DFT results

| Formula | Case | Theory | Remark | Result |
|---|---|---|---|---|
| bare monoclinic HfO2(-111) | ordered monolayer of the carboxylic acid C7HF5O2 (R-COOH → RCOO* + H*, R = pentafluorophenyl, H* on a surface anion), 3.44 molecules per nm², 3 per cell | BEEF-vdW on rev-vdW-DF2 geometries | not checked against measurements | reaction energy per molecule (from the uncoated surface and the gas, negative if favourable) -2.42 eV |
| hydroxylated α-Al2O3(0001), with 15.3 bridging OH per nm² | ordered monolayer of the silanetriol C11H24O3Si (O-H* + R-Si(OH)3 → O-Si(OH)2R* + H2O, R = undec-10-enyl), 3.41 molecules per nm², 2 per cell | BEEF-vdW on rev-vdW-DF2 geometries | not checked against measurements; the silanes aren't cross-linked | reaction energy per molecule (from the uncoated surface and the gas, negative if favourable) -0.60 eV |
| clean Mo(110) | ordered monolayer of the carboxylic acid C7H5F9O2 (R-COOH → RCOO* + ½ H2, R = 1H,1H,2H,2H-perfluorohexyl), grafting density 2.38 molecules/nm², 1 per simulation cell | r²SCAN+rVV10 on rev-vdW-DF2 geometries | not checked against measurements; a carboxylate has bent over, and binds through its carbon too | reaction energy per molecule (from the uncoated surface and the gas, negative if favourable) -2.97 eV |
| clean Rh(111) | ordered monolayer of the carboxylic acid C9H18O2 (R-COOH → RCOO* + ½ H2, R = octyl), grafting density 4.6 molecules/nm², 2 per simulation cell | r²SCAN+rVV10 on rev-vdW-DF2 geometries | not checked against measurements | reaction energy per molecule (from the uncoated surface and the gas, negative if favourable) -1.64 eV; work function of the uncoated surface 5.25 eV |
| clean Al(111) | ordered monolayer of the alkyne C14H26 (R-C≡CH → RCC* + ½ H2, R = dodecyl), grafting density 3.63 molecules/nm², 1 per simulation cell | optB88-vdW on rev-vdW-DF2 geometries | not checked against measurements; a thicker slab binds a little more weakly | reaction energy per molecule (from the uncoated surface and the gas, negative if favourable) -1.90 eV |
| unfunctionalized RuAl(110) | ordered monolayer of the amine C6H7N (R-NH2 → RNH2*, R = phenyl), grafting density 3.19 molecules/nm², 2 per simulation cell | BEEF-vdW on rev-vdW-DF2 geometries | not checked against measurements; r2SCAN+rVV10's magnetism here may be an artefact; a ring has leant over, and binds through its carbons | reaction energy per molecule (from the uncoated surface and the gas, negative if favourable) -0.70 eV |
| clean Co(0001) | ordered monolayer of the thiol C11H22S (R-SH → RS* + ½ H2, R = undec-10-enyl), grafting density 5.44 molecules/nm², 2 per simulation cell | rev-vdW-DF2 | not checked against measurements | reaction energy per molecule (from the uncoated surface and the gas, negative if favourable) -2.52 eV; reaction energy per area (from the uncoated surface and the gas, negative if favourable) -13.7 eV/nm²; work function of the uncoated surface 5.23 eV |
| unfunctionalized TiN(100) | ordered monolayer of the alcohol C10H5F17O (R-OH → RO* + ½ H2, R = 1H,1H,2H,2H-perfluorodecyl), grafting density 3.2 molecules/nm², 2 per simulation cell | rev-vdW-DF2 | not checked against measurements | reaction energy per molecule (from the uncoated surface and the gas, negative if favourable) -1.93 eV; reaction energy per area (from the uncoated surface and the gas, negative if favourable) -6.2 eV/nm²; work function of the uncoated surface 3.18 eV |
| clean Au(111) | ordered monolayer of the phosphonic acid C4H11O3P (R-PO(OH)2 → RPO3* + H2, R = butyl), grafting density 3.92 molecules/nm², 2 per simulation cell | BEEF-vdW on rev-vdW-DF2 geometries | not checked against measurements; without the herringbone reconstruction | reaction energy per molecule (from the uncoated surface and the gas, negative if favourable) 1.48 eV; work function of the uncoated surface 5.39 eV |
| unfunctionalized MgO(100) | ordered monolayer of the thiol C8H18S (R-SH → RS* + H*, R = octyl, H* on a surface anion), grafting density 3.79 molecules/nm², 1 per simulation cell | BEEF-vdW on rev-vdW-DF2 geometries | not checked against measurements; protons moved, so the layer isn't quite the equation's product | reaction energy per molecule (from the uncoated surface and the gas, negative if favourable) -0.84 eV |
| clean Ni(111) | ordered monolayer of the phosphonic acid C7H9O3P (R-PO(OH)2 → RPO3H* + ½ H2, R = benzyl), grafting density 3.21 molecules/nm², 1 per simulation cell | optB88-vdW on rev-vdW-DF2 geometries | not checked against measurements | reaction energy per molecule (from the uncoated surface and the gas, negative if favourable) -2.16 eV |
| clean wurtzite ZnO(10-10) | ordered monolayer of the phosphonic acid C11H25O4P (R-PO(OH)2 → RPO3H* + H*, R = 11-hydroxyundecyl, H* on a surface anion), grafting density 3.98 molecules/nm², 2 per simulation cell | r²SCAN+rVV10 on rev-vdW-DF2 geometries | not checked against measurements; a proton has passed between the heads, so the equation gives their average form | reaction energy per molecule (from the uncoated surface and the gas, negative if favourable) -4.05 eV |
| bare rutile GeO2(110) | ordered monolayer of the thiol C18H38S (R-SH → RS* + H*, R = octadecyl, H* on a surface anion), 4.2 molecules per nm², 3 per cell | r²SCAN+rVV10 on rev-vdW-DF2 geometries | not checked against measurements; sensitive to the slab's thickness; not every molecule is bonded to the surface; protons moved, so the layer isn't quite the equation's product | reaction energy per molecule (from the uncoated surface and the gas, negative if favourable) -2.64 eV |
| clean Re(0001) | ordered monolayer of the amine C18H39N (R-NH2 → RNH2*, R = octadecyl), grafting density 3.81 molecules/nm², 1 per simulation cell | r²SCAN+rVV10 on rev-vdW-DF2 geometries | not checked against measurements | reaction energy per molecule (from the uncoated surface and the gas, negative if favourable) -2.69 eV; work function of the uncoated surface 5.18 eV |
| bare Pt(111) | ordered monolayer of the alkyne C14H26 (R-C≡CH → RCC* + ½ H2, R = dodecyl), 4.28 molecules per nm², 2 per cell | r²SCAN+rVV10 on rev-vdW-DF2 geometries | not checked against measurements | reaction energy per molecule (from the uncoated surface and the gas, negative if favourable) -2.47 eV; work function of the uncoated surface 5.84 eV |
| β-phase Si₃N₄(0001) (areal densities: OH 6.0 nm⁻², NH 6.0 nm⁻²) | ordered monolayer of the silanetriol C12H28O3Si (O-H* + R-Si(OH)3 → O-Si(OH)2R* + H2O, R = dodecyl), grafting density 4 molecules/nm², 2 per simulation cell | optB88-vdW on rev-vdW-DF2 geometries | not checked against measurements; the silanes aren't cross-linked; the uncoated surface has a lower, rebuilt form | reaction energy per molecule (from the uncoated surface and the gas, negative if favourable) -1.76 eV |
| clean Ta(110) | ordered monolayer of the carboxylic acid C12H22O2 (R-COOH → RCOO* + ½ H2, R = undec-10-enyl), grafting density 4.35 molecules/nm², 1 per simulation cell | r²SCAN+rVV10 on rev-vdW-DF2 geometries | not checked against measurements; a carboxylate has bent over, and binds through its carbon too | reaction energy per molecule (from the uncoated surface and the gas, negative if favourable) -4.53 eV |
| unfunctionalized AlN(10-10) | ordered monolayer of the phosphonic acid C11H26NO3P (R-PO(OH)2 → RPO3H* + H*, R = 11-aminoundecyl, H* on a surface anion), grafting density 2.59 molecules/nm², 2 per simulation cell | rev-vdW-DF2 | not checked against measurements; protons moved, so the layer isn't quite the equation's product | reaction energy per molecule (from the uncoated surface and the gas, negative if favourable) -7.29 eV; reaction energy per area (from the uncoated surface and the gas, negative if favourable) -18.9 eV/nm² |
| clean Ir(111) | ordered monolayer of the thiol C12H10S (R-SH → RS* + ½ H2, R = biphenyl-4-yl), grafting density 5.24 molecules/nm², 2 per simulation cell | r²SCAN+rVV10 on rev-vdW-DF2 geometries | not checked against measurements; a thicker slab probably binds a little more strongly | reaction energy per molecule (from the uncoated surface and the gas, negative if favourable) -2.18 eV |
| bare WC(0001), ending in W | ordered monolayer of the amine C12H27N (R-NH2 → RNH2*, R = dodecyl), 4.55 molecules per nm², 1 per cell | r²SCAN+rVV10 on rev-vdW-DF2 geometries | not checked against measurements | reaction energy per molecule (from the uncoated surface and the gas, negative if favourable) -2.13 eV; work function of the uncoated surface 5.15 eV |
| clean Ag(111) | ordered monolayer of the sulfonic acid C18H38O3S (R-SO3H → RSO3* + ½ H2, R = octadecyl), grafting density 3.97 molecules/nm², 2 per simulation cell | rev-vdW-DF2 | not checked against measurements | reaction energy per molecule (from the uncoated surface and the gas, negative if favourable) -2.17 eV; reaction energy per area (from the uncoated surface and the gas, negative if favourable) -8.6 eV/nm²; work function of the uncoated surface 4.80 eV |
| unfunctionalized NiAl(110) | ordered monolayer of the phosphonic acid C18H39O3P (R-PO(OH)2 → RPO3* + H2, R = octadecyl), grafting density 3.46 molecules/nm², 2 per simulation cell | BEEF-vdW on rev-vdW-DF2 geometries | not checked against measurements; the molecules pull a cation off the surface, and may etch it | reaction energy per molecule (from the uncoated surface and the gas, negative if favourable) -3.60 eV |
| clean Cu(110) | ordered monolayer of the carboxylic acid C19H38O2 (R-COOH → RCOO* + ½ H2, R = octadecyl), grafting density 3.72 molecules/nm², 1 per simulation cell | BEEF-vdW on rev-vdW-DF2 geometries | not checked against measurements; a thicker slab binds a little more weakly | reaction energy per molecule (from the uncoated surface and the gas, negative if favourable) -2.23 eV |
| 4H-SiC(0001), with one OH on each top Si atom | ordered monolayer of the silanetriol C6H3F5O3Si (O-H* + R-Si(OH)3 → O-Si(OH)2R* + H2O, R = pentafluorophenyl), grafting density 3.49 molecules/nm², 2 per simulation cell | BEEF-vdW on rev-vdW-DF2 geometries | not checked against measurements; on the hexagonally stacked one of this polytype's two terraces; the silanes aren't cross-linked | reaction energy per molecule (from the uncoated surface and the gas, negative if favourable) 0.26 eV |
| bare ZrN(100) | ordered monolayer of the phosphonic acid C8H19O3P (R-PO(OH)2 → RPO3H* + ½ H2, R = octyl), 4.77 molecules per nm², 1 per cell | optB88-vdW on rev-vdW-DF2 geometries | not checked against measurements | reaction energy per molecule (from the uncoated surface and the gas, negative if favourable) -4.96 eV |
| unfunctionalized GaN(10-10) | ordered monolayer of the alcohol C10H5F17O (R-OH → RO* + H*, R = 1H,1H,2H,2H-perfluorodecyl, H* on a surface anion), grafting density 2.43 molecules/nm², 2 per simulation cell | r²SCAN+rVV10 on rev-vdW-DF2 geometries | not checked against measurements | reaction energy per molecule (from the uncoated surface and the gas, negative if favourable) -3.47 eV |
| α-quartz SiO2(10-10) with 7.6 vicinal silanols per nm² | ordered monolayer of the aminosilane C22H49NSi (O-H* + R-SiMe2(NMe2) → O-SiMe2R* + HNMe2, R = octadecyl), grafting density 2.55 molecules/nm², 2 per simulation cell | BEEF-vdW on rev-vdW-DF2 geometries | not checked against measurements | reaction energy per molecule (from the uncoated surface and the gas, negative if favourable) -1.75 eV |
| unfunctionalized RuO₂(110) | ordered monolayer of the alcohol C12H26O (R-OH → RO* + H*, R = dodecyl, H* on a surface anion), grafting density 3.4 molecules/nm², 2 per simulation cell | optB88-vdW on rev-vdW-DF2 geometries | not checked against measurements; r2SCAN+rVV10's magnetism here may be an artefact; without spin, though the layer may be magnetic | reaction energy per molecule (from the uncoated surface and the gas, negative if favourable) -3.05 eV |
| clean rutile SnO₂ (110) surface | ordered monolayer of the sulfonic acid C18H38O3S (R-SO3H → RSO3* + H*, R = octadecyl, H* on a surface anion), grafting density 4.66 molecules/nm², 2 per simulation cell | r²SCAN+rVV10 on rev-vdW-DF2 geometries | not checked against measurements; sensitive to the slab's thickness; not every molecule is bonded to the surface | reaction energy per molecule (from the uncoated surface and the gas, negative if favourable) -3.87 eV |
| bare CoSi2(111), ending in a Si-Co-Si trilayer | ordered monolayer of the amine C10H6F17N (R-NH2 → RNH2*, R = 1H,1H,2H,2H-perfluorodecyl), grafting density 3.28 molecules/nm², 2 per simulation cell | BEEF-vdW on rev-vdW-DF2 geometries | not checked against measurements | reaction energy per molecule (from the uncoated surface and the gas, negative if favourable) -1.32 eV; work function of the uncoated surface 5.37 eV |
| clean W(110) | ordered monolayer of the phosphonic acid C7H9O3P (R-PO(OH)2 → RPO3H* + ½ H2, R = benzyl), grafting density 4.72 molecules/nm², 2 per simulation cell | BEEF-vdW on rev-vdW-DF2 geometries | not checked against measurements | reaction energy per molecule (from the uncoated surface and the gas, negative if favourable) -2.23 eV; work function of the uncoated surface 5.06 eV |
| clean Pd(111) | ordered monolayer of the thiol C12H26S (R-SH → RS* + ½ H2, R = dodecyl), grafting density 4.36 molecules/nm², 2 per simulation cell | r²SCAN+rVV10 on rev-vdW-DF2 geometries | not checked against measurements; r2SCAN+rVV10's magnetism here may be an artefact | reaction energy per molecule (from the uncoated surface and the gas, negative if favourable) -2.72 eV; work function of the uncoated surface 5.34 eV |